isolated neutral H–Rh atom pair, lowest electronic state found, relative to the separate atoms
functional: scalar-relativistic CCSD(T)
remark: not checked against measurements
pair potential V(r) at r = 0.6 Å: 56.69 eV
pair potential V(r) at r = 0.7 Å: 30.75 eV
pair potential V(r) at r = 0.8 Å: 16.44 eV
pair potential V(r) at r = 0.9 Å: 8.199 eV
pair potential V(r) at r = 1 Å: 3.304 eV
pair potential V(r) at r = 1.1 Å: 0.373 eV

C2H6 on the Si(100)-(2×1):F surface, one F on every dimer atom, coverage 0.85 per nm², intact
functional: r2SCAN+rVV10
surface deformation energy: 0.01 eV
adsorbate distortion energy: 0.00 eV
interaction energy between the distorted adsorbate and distorted surface: -0.20 eV
E_ads,nl (nonlocal dispersion part of the adsorption energy): -0.14 eV

Cu (space group Fm-3m), In-Pt pair (In on Cu's site and Pt on Cu's site), 108-site supercell, 3.56 Å apart, on lattice sites 3.57 Å apart, sharing 4 host neighbours
functional: r2SCAN
relaxation volume difference ΔΩ_rel (pair minus sum of isolated defects): 0.2 Å³
maximum host-atom displacement: 0.11 angstrom
net Bader charge of indium: 0.44 e
minimum In-Cu distance: 2.62 angstrom
off-centre shift of indium relative to its lattice site: 0.01 angstrom
net Bader charge of platinum: -0.75 e

gas-phase dissociative ionization e⁻ + Rh(hfac)(C2H4)2 → Rh(hfac)(C2H4)⁺ + C2H4 + 2 e⁻, hfac: hexafluoroacetylacetonato
functional: PBE0-D3(BJ)//ωB97X-D3(BJ)
remark: not checked against measurements
reaction threshold energy from thermochemistry at 0 K: 9.65 eV